{"compound": "BaTaP2", "space_group": "R-3m", "method": "rev-vdW-DF2", "wavenumber of the lowest-lying optical phonon at the Brillouin zone centre (negative if imaginary) [1/cm]": 73.62}